Computed values

Within DFT (PBEsol), K2LaLuTe4 [C2/m, no. 12] is found to have a density ρ of 5.289 g/cc, an average nearest-neighbour interatomic distance of 3.162 Å, a cell length a of 16.39 Å, a b of 4.494 Å, a cell parameter along the c axis of 7.792 Å and a conventional unit-cell parameter β of 99.18 degrees.
Within LDA (VWN), GaAl2Sb3 [Imm2, no. 44] (uniaxial strain ε = +2.25% along [010]) is found to have a calculated band gap E_g of 0.62 eV.
A 2D sheet of boron nitride (BN) (biaxial in-plane strain ε = +0.8%) was studied in DFT (PBEsol) (remark: without LO-TO splitting), where its highest-frequency Γ mode without LO–TO splitting equals 1322 cm^-1.
Ru4Ge3Si [R3, no. 146] was studied in WC (remark: doubtful: it includes the strain energy of another functional's geometry), where its formation energy equals -0.39 eV/atom.
Within WC, MnFePtNi [Pmmm, no. 47] (remark: not the ground state; doubtful: it includes the strain energy of another functional's geometry) is found to have a formation energy of -0.09 eV/atom.
TaWMoN3 [R3] (+0.75% biaxial strain in the (0001) plane) was studied in PET-MAD-S 1.6 (machine-learned potential), where its strain energy per atom equals 1.952 meV atom⁻¹ and its average in-plane stress (tensile positive) equals 4.042 GPa.
Within DFT (PBEsol), tetragonal diplatinum silicide (+1.2% equibiaxial strain in (110)) (remark: without LO-TO splitting) is found to have a highest-frequency Γ mode without LO–TO splitting of 331 cm^-1.
SnSi2C3 [P3m1] was studied in DFT (PBEsol), where its incompressibility equals 185 GPa.
Within SCAN, Zr2TiVSi4 [Pmmm, no. 47] (remark: doubtful: it includes the strain energy of another functional's geometry) is found to have a formation energy of -0.43 eV/atom.
InGaNSb [R3m, no. 160] (+2.4% equibiaxial strain in (10-10)) was studied in SevenNet-l3i5 (machine-learned potential), where its strain energy per atom equals 5.340 meV atom⁻¹ and its average in-plane stress (tensile positive) equals 1.521 GPa.
Within MACE-MPA-0 (machine-learned potential), Li2NbOsS6 [R-3, no. 148] is found to have an average volume per atom of 17.9 Å^3/atom.
Within DFT-LDA, B2 nickel monoaluminide [Pm-3m, no. 221] (uniaxial strain ε = -2% along [111]) is found to have a N(E) within ~0.2 eV of E_F of 0.391 states/eV per atom, an average Fermi velocity of 7.306 10⁵ m/s, a strain energy per atom of 5.447 meV atom⁻¹ and a uniaxial stress (tension positive) of -7.903 GPa.